Task: estimate the PET-MAD-S 1.6 (machine-learned potential) result for Ta<sub>2</sub>WGe<sub>3</sub>Si<sub>3</sub> (space group C2).
Answer: G<sub>H</sub> 132.9 GPa, VRH-averaged elastic modulus E 312.9 GPa, Poisson's ratio (Voigt–Reuss–Hill average) 0.178, longitudinal sound velocity v<sub>l</sub> (polycrystalline) 5.645 km/s, polycrystalline transverse sound velocity 3.534 km/s and θ<sub>D</sub> from the mean sound velocity 473.0 K

Q: What does MEAM (force field) give for FeCo3Ni3 (space group R3m)?
A: The G<sub>H</sub> is 86.03 GPa, the VRH-averaged elastic modulus E is 227.5 GPa, the second-order elastic constant C<sub>11</sub> is 337.2 GPa, the second-order elastic constant C<sub>12</sub> is 147.7 GPa, the second-order elastic constant C<sub>13</sub> is 147.4 GPa and the second-order elastic constant C<sub>33</sub> is 358.9 GPa.

Task: estimate the r²SCAN result for CsLiTeBr<sub>4</sub>Cl<sub>2</sub> (space group C2).
Answer: G<sub>H</sub> 4.46 GPa, VRH-averaged elastic modulus E 11.89 GPa, max. Γ phonon freq. (computed cell) 278.7 1/cm, Poisson's ratio (Voigt–Reuss–Hill average) 0.333, longitudinal sound velocity v<sub>l</sub> (polycrystalline) 2.329 km/s and polycrystalline transverse sound velocity 1.165 km/s

Task: estimate the PET-OMAD-S (machine-learned potential) result for Cu2SiSSe2 (space group Cmc21).
Answer: G<sub>H</sub> 31.17 GPa, VRH-averaged elastic modulus E 82.41 GPa, Poisson's ratio (Voigt–Reuss–Hill average) 0.322, longitudinal sound velocity v<sub>l</sub> (polycrystalline) 4.864 km/s, polycrystalline transverse sound velocity 2.493 km/s and θ<sub>D</sub> from the mean sound velocity 311.3 K

Q: What does SevenNet-l3i5 (machine-learned potential) give for Cs2ZnCl2F3 (space group Cmmm)?
A: The G<sub>H</sub> is 9.40 GPa, the VRH-averaged elastic modulus E is 24.56 GPa, the max. Γ phonon freq. (computed cell) is 451.0 1/cm, the Poisson's ratio (Voigt–Reuss–Hill average) is 0.307, the longitudinal sound velocity v<sub>l</sub> (polycrystalline) is 2.948 km/s and the polycrystalline transverse sound velocity is 1.556 km/s.

Task: estimate the PET-MAD-S 1.6 (machine-learned potential) result for Ir<sub>2</sub>SnPb<sub>7</sub> (space group Cm).
Answer: G<sub>H</sub> 20.38 GPa, VRH-averaged elastic modulus E 53.37 GPa, max. Γ phonon freq. (computed cell) 145.6 1/cm, excess enthalpy over a mechanical mixture of P4/nbm IrSn<sub>4</sub> and P4/nbm IrPb<sub>4</sub> 4.447 meV atom⁻¹, Poisson's ratio (Voigt–Reuss–Hill average) 0.309 and longitudinal sound velocity v<sub>l</sub> (polycrystalline) 2.460 km/s

Q: What does PET-OMAD-S (machine-learned potential) give for LiAl<sub>3</sub>In<sub>2</sub>S<sub>4</sub>Se<sub>4</sub> (space group P-4)?
A: The G<sub>H</sub> is 18.49 GPa, the VRH-averaged elastic modulus E is 46.09 GPa, the max. Γ phonon freq. (computed cell) is 450.6 1/cm, the excess enthalpy over a mechanical mixture of P-42m LiIn<sub>5</sub>S<sub>4</sub>Se<sub>4</sub> and P-42m LiAl<sub>5</sub>S<sub>4</sub>Se<sub>4</sub> is 5.659 meV atom⁻¹, the Poisson's ratio (Voigt–Reuss–Hill average) is 0.246 and the longitudinal sound velocity v<sub>l</sub> (polycrystalline) is 3.801 km/s.

Q: What does MACE-MPA-0 (machine-learned potential) give for K<sub>2</sub>AgAuS<sub>2</sub> (space group Amm2) (remark: doubtful: the result may have an error that comes from the set-up or the analysis)?
A: The G<sub>H</sub> is 14.95 GPa and the VRH-averaged elastic modulus E is 19.93 GPa.